We ran RPBE ΔSCF on r2SCAN+rVV10 geometries on a surface Ir atom (bonded to 9 Ir, and to C of the adsorbate; 0.1 Å above the adsorbate-free surface's top heavy atom; one of 2 alike) beside intact adsorbed RuCp2 on clean Ir(111) surface (adsorbed at a surface density of 0.98 × 10¹⁴ per cm²) (remark: its lab check passed, but had no case like this; partly dissociated, with a bond stretched by over 18%; at best metastable, as a reacted form is lower) and found that its core-level Ir 4f7/2 binding energy (from the Fermi level, calibrated to one measured line) is 60.53 eV and its core-level Ir 4f7/2 binding-energy shift (relative to the substrate's own line) is -0.28 eV.